{"formula": "LaPtGa", "sg": "Pnma", "xc": "r2SCAN meta-GGA", "imaginary part of the interband dielectric function at 0.5 eV": 81, "imaginary part of the interband dielectric function at 0.75 eV": 73, "imaginary part of the interband dielectric function at 1 eV": 48, "imaginary part of the interband dielectric function at 1.25 eV": 35, "imaginary part of the interband dielectric function at 1.5 eV": 19, "imaginary part of the interband dielectric function at 2 eV": 13}
{"formula": "C36H34O2", "sg": "P-1", "xc": "r2SCAN+rVV10", "electron density-of-states effective mass [m₀]": 3.4, "effective conduction band density of states (300 K) [cm^-3]": 1.6e+20, "energy separation to the next conduction band [eV]": 0.82, "effective hole mass [m₀]": 7.3, "density-of-states mass md* for holes [m₀]": 5.5, "Nv at 300 K [cm^-3]": 3.3e+20}